Simulation summary

r2SCAN gives a Zn atom (neighbours O at 1.93, 1.99, 2.05 and 2.08 Å; H at 1.74 Å; nearest metal Zn at 3.09 Å; 1.74 Å from the defect) at an O vacancy holding two H (charge +1; as two H on metals; the missing O was bonded to 2 In, 1 Ga and 1 Zn; nearest metals In at 2.1 Å, Zn at 2.2 Å, Ga at 2.3 Å, In at 2.7 Å and Zn at 3.1 Å) in amorphous InGaZnO4 (remark: a learned potential made the glass; the structure isn't a minimum in HSE06; the isotropic part lacks core polarization; this form is never the stable one in HSE06) an A_iso(⁶⁷Zn) of -51.0 MHz, a ⁶⁷Zn HFC tensor principal value of least magnitude of -30.9 MHz, a ⁶⁷Zn hyperfine tensor eigenvalue of second-largest magnitude of -54.9 MHz and a largest-magnitude principal value of the ⁶⁷Zn hyperfine tensor of -67.3 MHz.